Simulation summary

1. Cr5N6 in P63/mcm: DFT (r2SCAN) V/N 8.7 A^3/atom
2. CaMgAl in Pmmn: DFT (r2SCAN) V/N 26.1 A^3/atom
3. Sc2CSb in P63/mmc: DFT (r2SCAN) V/N 18.0 A^3/atom
4. Na2Ca3NpS6 in C2/m: DFT (r2SCAN) V/N 22.8 A^3/atom
5. C12H10CrO6 in P21: r2SCAN+rVV10 V/N 10.2 A^3/atom
6. CsBi5S8 in C2/m: r2SCAN+rVV10 V/N 28.6 A^3/atom
7. CaMn2PuO6 in R3: r2SCAN+U V/N 11.3 A^3/atom
8. TiRhIrCu in Pmmm: DFT (r2SCAN) V/N 13.6 A^3/atom
9. LiEu2Si3 in C2/m: DFT (r2SCAN) V/N 21.7 A^3/atom
10. PbHg2UO6 in R-3: DFT (r2SCAN) V/N 15.7 A^3/atom
11. Hf3V2Al6 in Pmmn: DFT (r2SCAN) V/N 17.2 A^3/atom
12. BaLa2F8 in C2/m: DFT (r2SCAN) V/N 14.9 A^3/atom